| Crystal | Space group | Theory | Remark | Formation energy [eV per atom] |
|---|---|---|---|---|
| CdBe4S5 | R3m | r²SCAN | - | -1.04 |
| Tm2Fe3RuGe4 | P-4m2, #115 | GGA-PBE | - | -0.47 |
| SnMoS4 | P2/m | MS2 | doubtful: it includes the strain energy of another functional's geometry | -0.43 |
| TiRuO3 | Cc, #9 | SevenNet-l3i5 (machine-learned potential) | - | -1.89 |